Calculated properties

According to r²SCAN, an O atom (bonded to 3 In and 1 Ga; 2.61 Å from the defect) at interstitial H (charge -1; as H on metal; nearest metals Ga at 1.5 Å, In at 2.3 Å, In at 2.9 Å, In at 3.1 Å and In at 3.3 Å) in amorphous InGaZnO_x (In/Ga/Zn molar ratio 2/1/1) (remark: not checked against measurements; a learned potential made the glass; usually not the lowest form at this charge; includes a lasting rearrangement of the glass; without the cell's charged background, about 0.2 eV higher per unit of positive charge; with the core hole its sign may differ) has an initial-state O 1s binding-energy shift (relative to its element's mean in the defect-free film) of 0.61 eV and an initial-state O 1s binding-energy shift (relative to the same atom without the defect) of 0.01 eV.
According to scalar-relativistic PBE0, the Zr + Mo system (two neutral atoms in free space) (lowest electronic state found, classical scattering by the repulsive part of the potential, by centre-of-mass energy) (remark: not checked against measurements) has a momentum-transfer cross section (at 100 eV) of 4.45 Å², a momentum-transfer cross section (at 300 eV) of 2.99 Å², a momentum-transfer cross section (at 1000 eV) of 1.71 Å² and a momentum-transfer cross section (at 3000 eV) of 0.891 Å².
At the LDA level, rutile TiO$_{2}$ ((100) film clamped to the lattice of SnO2, space group Pnn2, the ideal rutile cell's axes, single domain at 0 K and fixed strain) (remark: the same calculation in r2SCAN+rVV10 missed its lab check; the cell is polar, so this may be a frozen ferroelectric's response; undoped rutile TiO2 comes out much too soft) shows a permittivity between fields of ±1 MV/cm (normal to the film) of 47.1, a polarization induced by 1 MV/cm (normal to the film) of 4.08 μC/cm² and an energy density stored at 1 MV/cm (normal to the film) of 2.03 J/cm³.
At the HSE06 on r²SCAN geometries level, an In atom (bonded to 5 O; to 6 O without the defect; 3.84 Å from the defect) at an O vacancy (charge +2; the missing O was bonded to 3 In; nearest metals In at 2.5 Å, In at 2.9 Å, In at 3.2 Å, In at 3.6 Å and In at 3.8 Å) in In$_{2}$O$_{3}$ in the amorphous phase (remark: such values missed their lab check, which had only other elements; a learned potential made the glass; includes a lasting rearrangement of the glass) shows a quadrupole coupling C_Q of ¹¹⁵In of -224 MHz.